Calculated properties

cubic Li$_2$AgPd [Fm-3m, No. 225] | GGA-PBE | density of states within about 0.2 eV of the Fermi level: 0.220 states/eV per atom
LaAgO3 [Pm-3m], at 10 GPa | r²SCAN | density of states within about 0.2 eV of the Fermi level: 0.159 states/eV per atom
CaF2-type PtGa$_2$ | GGA-PBEsol | density of states within about 0.2 eV of the Fermi level: 0.375 states/eV per atom | mean Fermi velocity: 10.72 10⁵ m/s
SrAu5 [P6/mmm], +1.5% uniaxial strain along [0001] | DFT-LDA | density of states within about 0.2 eV of the Fermi level: 0.289 states/eV per atom | energy relative to the unstrained cell: 1.960 meV/atom | uniaxial stress, positive in tension: 2.457 GPa
rhombohedral W$_3$Mo [R-3m, No. 166], (0001) in-plane biaxial strain of +2% | PW91 | density of states within about 0.2 eV of the Fermi level: 0.514 states/eV per atom | mean Fermi velocity: 7.547 10⁵ m/s
W7Mo [C2/m], +1.5% biaxial strain in the (001) plane, other dimensions held | GGA-PBE | density of states within about 0.2 eV of the Fermi level: 0.501 states/eV per atom | energy relative to the unstrained cell: 14.49 meV/atom | mean in-plane stress, positive in tension: 9.599 GPa
orthorhombic VPtNi [Imm2, No. 44] | GGA-PBE | density of states within about 0.2 eV of the Fermi level: 0.841 states/eV per atom | mean Fermi velocity: 3.464 10⁵ m/s
orthorhombic FeCoNi$_2$ [Pmmm, No. 47], (001) in-plane biaxial strain of -1% | revPBE | density of states within about 0.2 eV of the Fermi level: 0.798 states/eV per atom | mean Fermi velocity: 3.020 10⁵ m/s | spin polarisation near the Fermi level: -62.79 % | largest spin moment on one atom: 2.652 μB
monoclinic Se [C2/m, No. 12], at a pressure of 4.5 GPa | DFT-LDA (remark: doubtful) | density of states within about 0.2 eV of the Fermi level: 0.226 states/eV per atom
In2Al2N3Sb [P3m1], at 1 GPa | rev-vdW-DF2 | density of states within about 0.2 eV of the Fermi level: 0.152 states/eV per atom
monoclinic PbSi$_2$ [C2/m, No. 12], at the lattice parameters of SnSi$_2$ | DFT-LDA (remark: doubtful) | density of states within about 0.2 eV of the Fermi level: 0.036 states/eV per atom
trigonal TaWSSe$_3$ [P3m1, No. 156] | GGA-PBEsol | density of states within about 0.2 eV of the Fermi level: 0.440 states/eV per atom